First-principles data

An O atom (bonded to 1 In, 2 Ga and 1 Zn; 3.99 Å from the defect) at an O vacancy (charge +2; the missing O was bonded to 1 In and 2 Ga; nearest metals Ga at 1.9 Å, Ga at 2.3 Å, In at 2.5 Å, In at 3.0 Å and Ga at 3.2 Å) in amorphous multicomponent oxide with In, Ga and Zn cations in a mole ratio of 2:3:1 was studied in r²SCAN (remark: not checked against measurements; a learned potential made the glass; without the cell's charged background, about 0.2 eV higher per unit of positive charge; with the core hole its sign may differ), where its O 1s binding energy shift without final-state effects, relative to the O average in the defect-free film equals 1.07 eV and its initial-state O 1s core-level binding energy shift relative to the same atom in the defect-free structure equals 0.44 eV.

Within HSE06, the (Ge_Al + Si_Al) complex in sapphire (Al2O3) (charge -1, spin 1/2, about C3 symmetry, nucleus: O with 3 Al at 1.80 to 1.87 Å and 1 Ge at 2.04 Å, 2.04 Å from the atom with the most spin, mean of 3 alike) (remark: this charge is never the stable one) is found to have a ¹⁷O principal hyperfine coupling constant (smallest in magnitude) of -0.01 MHz, a ¹⁷O A-tensor eigenvalue of intermediate magnitude of 10.2 MHz, a principal component of A(¹⁷O) with the largest absolute value of 12.3 MHz and a core-polarization contribution to the ¹⁷O isotropic hyperfine coupling constant of 1.66 MHz.

Within HISS, W_Zn near the a-HfO2/a-InGaZn4O7 interface (0.3 Å into the amorphous HfO2 from interface 1) (remark: one site in one model; shallow levels aren't counted; includes a wider rearrangement of the stack) is found to have a stable charge state at the a-InGaZn4O7 VBM of 4 e and a defect charge state with the Fermi level at the conduction band edge of amorphous InGaZn4O7 of 3 e.

Within r2SCAN+rVV10, initially clean anatase TiO2(001) after adsorption of 1.6 HBr/nm² (1.28 nm² cell) (remark: a rebuilt layer, which a real surface needn't reach; from a provisional projection; the starting surface has a lower form) is found to have an initial-state average ICOHP of the back bonds to Ti left unbroken, for surface O that gains 1 added H neighbors of -2.69 eV and a mean ICOHP of the intact O–Ti back bonds after modification, for surface O bonded to 1 added H of -6.98 eV.

the gas-phase dipolar dissociation e⁻ + W(CO)5(py) → W(CO)5⁻ + py⁺ + e⁻ (py: pyridine) was studied in r2SCAN-D4//ωB97X-D3(BJ) (remark: not checked against measurements), where its 0 K thermochemical threshold energy equals 8.13 eV.

Within PBEsol on HSE06 geometries, Si on B's site next to a vacancy of B in BN in F-43m (charge -1, spin 1/2, about Cs symmetry, nucleus: B with 4 N at 1.52 to 1.58 Å, 1.52 Å from the atom with the most spin, mean of 2 alike) is found to have a ¹¹B isotropic HFCC of -12.9 MHz, an axial part b of the boron-11 hyperfine tensor (where A∥ = a + 2b) of 2.34 MHz, a C_Q(¹¹B) of 0.45 MHz and a Voronoi atomic spin population ρ of -0.001 electrons.

An ordered monolayer of the thiol C12H26S (R-SH → RS* + ½ H2, R = dodecyl) on bare Al(111) surface (4.15 molecules per nm², 2 per cell) was studied in BEEF-vdW on rev-vdW-DF2 geometries (remark: not checked against measurements; a thicker slab binds a little more weakly), where its energy change per molecule on reaction of the gas with the uncoated surface (negative if energy is released) equals -1.83 eV.

a 5-atom magnesium cluster supported on monolayer PtSe2 in the 1T phase (unreacted with the surface) was studied in PBEsol (remark: the same calculation in r2SCAN+rVV10 missed its lab check; rests on an intact structure that is metastable against reacting with the surface; the flat form isn't level), where its ΔE(upright or heaped − flat-lying) equals 0.15 eV.

Ga vacancy near the pseudomorphic Al0.5Ga0.5N/GaN(0001) interface (6.2 Å into the GaN from interface 1, the Ga face, (0001), of GaN against Al0.5Ga0.5N, at a site bonded to 4 N) was studied in HSE06 (remark: one site in one model; the defect moves or rebonds away from this site), where its net spin magnetic moment in charge state +2 equals 1 Bohr magnetons, its shortest N···N separation across the vacancy, charge state +2 equals 1.43 Å and its Hirshfeld spin moment of the N atom carrying the most spin, charge state +2 equals 0.43 Bohr magnetons.

Within RPBE, an ordered alloy with Al substituting for 1 of 16 Mo atoms in Mo in Im-3m (neutral Mo15Al cell of symmetry Pm-3m) is found to have an average cell edge a reduced to the host unit cell of 3.171 Å.

Within LDA, cubic zinc-blende Al0.67Sc0.33N with 2.08% of the cations substituted by Zn and 2.08% by Si (stress-free, one quasi-random Al30Sc16SiZnN48 cell) (remark: not checked against measurements) is found to have an E − E_wz of 99.9 meV per formula unit.

Within HSE06, N on O's site near the interface of Al2O3 on GaN(0001) (1.8 Å into the amorphous Al2O3 from interface 2, the N face, (000-1), of GaN against Al2O3, at a site bonded to 3 Al) (remark: one site in one model; a metastable level; this method missed its lab check) is found to have an ε(+1/0) − E_VBM, GaN of 0.54 eV, a depth of the (+1/0) level below the GaN conduction band minimum of 2.67 eV, a defect level (+1/0) above E_V of a-Al2O3 of 1.80 eV and an E_C − E_t (+1/0, a-Al2O3) of 3.64 eV.